Calculated properties

BEEF-vdW run on orthorhombic Ta₂VRu₅ (space group #55) (remark: doubtful: it includes the strain energy of another functional's geometry) finished: formation energy = -0.33 eV per atom
HSE06 run on hexagonal Ti₂TaCu₆ (space group #191) (remark: doubtful: it includes the strain energy of another functional's geometry) finished: formation energy = 0.00 eV per atom
r²SCAN+D3(BJ)-ATM+SOC run on cubic CaYIr (space group #216) (remark: doubtful: it includes the strain energy of another functional's geometry) finished: formation energy = -0.52 eV per atom
PBEsol run on TaWGe2Si2 (space group P4/mmm) finished: formation energy = -0.31 eV per atom
PET-MAD-S 1.6 (machine-learned potential) run on rhombohedral CaGe₂As₂ (space group #166), sheet, 1 layer thick (remark: doubtful: it includes the strain energy of another functional's geometry) finished: formation energy = -0.34 eV per atom
PBEsol run on Mg3Au4Zn (space group P4/mmm) finished: formation energy = -0.51 eV per atom
HSE06 run on tetragonal MnFeCu₂Te₄ (space group #111) (remark: not the ground state; doubtful: it includes the strain energy of another functional's geometry) finished: formation energy = -0.17 eV per atom
r2SCAN run on monoclinic Mg₂Pd₂Ga₃ (space group #12) finished: formation energy = -0.54 eV per atom
SevenNet-0 (machine-learned potential) run on orthorhombic Sc₂Cu₂Sn (space group #65) finished: formation energy = -0.47 eV per atom
PBEsol run on tetragonal La₄Al₃O₁₀ (space group #139) finished: formation energy = -3.32 eV per atom
PBEsol run on tetragonal Hf₈Co₄CuRh₃ (space group #139) finished: formation energy = -0.52 eV per atom
PET-MAD-S 1.6+D3(BJ) (machine-learned potential) run on triclinic CuAg₃Cd₂Ge₂Se₄Te₄ (space group #1) finished: formation energy = -0.27 eV per atom
PBEsol run on orthorhombic In₃Ga₂As₃Sb₂ (space group #44) finished: formation energy = -0.13 eV per atom
rVV10 run on orthorhombic SnSSe (space group #49) finished: formation energy = -0.28 eV per atom
r2SCAN run on orthorhombic MgHgS₂ (space group #31) finished: formation energy = -0.92 eV per atom
HSE06 run on Ca3PdZn8 (space group C2/m) (remark: doubtful: it includes the strain energy of another functional's geometry) finished: formation energy = -0.34 eV per atom
PBEsol run on Ca2PdPtIn (space group C2) finished: formation energy = -0.79 eV per atom
r2SCAN run on K2PtCl6-type K₂TiCl₆ finished: formation energy = -2.08 eV per atom [experiment: formation enthalpy = -1747 kJ/mol, or -2.012 eV/atom]
HSE06 run on trigonal HfV₃In₂C₂ (space group #156) (remark: doubtful: it includes the strain energy of another functional's geometry) finished: formation energy = -0.50 eV per atom
r²SCAN+D3(BJ) run on Sc3S2 (space group R-3c) finished: formation energy = -1.71 eV per atom
HSE06 run on LaScCu4 (space group P6/mmm) (remark: doubtful: it includes the strain energy of another functional's geometry) finished: formation energy = -0.21 eV per atom
PET-MAD-S 1.6 (machine-learned potential) run on hexagonal V₂ZnN (space group #194) finished: formation energy = -0.76 eV per atom
PBEsol+D3 run on tetragonal NaMg₂InSe₄ (space group #121) (remark: doubtful: it includes the strain energy of another functional's geometry) finished: formation energy = -1.04 eV per atom
MACE-MPA-0 (machine-learned potential) run on monoclinic YScTa₂O₈ (space group #3) finished: formation energy = -3.39 eV per atom